Ge3Sn3N8 [Pm]; PET-OMat-S (machine-learned potential); frequency of the lowest Γ-point optical mode (negative values denote imaginary frequencies): -107.6 cm-1
SrPbPBr, sheet, on the lattice of SrPbPI; PBEsol; frequency of the lowest Γ-point optical mode (negative values denote imaginary frequencies): 57.60 cm-1